HSE06 ΔSCF on r²SCAN+rVV10 geometries run on hydroxylated monoclinic HfO2(-111), with 2.3 terminal OH and 2.3 bridging OH per nm², surface O atom (bonded to 3 Hf, and to Si of the adsorbate; 1.0 Å below the adsorbate-free surface's top heavy atom) beside reacted SiCl4 (split into Cl3Si (on Hf and O) and Cl (on Hf)), coverage 0.76 per nm² (remark: its lab check passed, but had no case like this; other products may be lower) finished: core-level O 1s binding energy (from the vacuum level of the adsorbate-free surface, calibrated to one measured line) = 536.20 eV, core-level O 1s binding-energy shift (relative to the substrate's own line) = 1.01 eV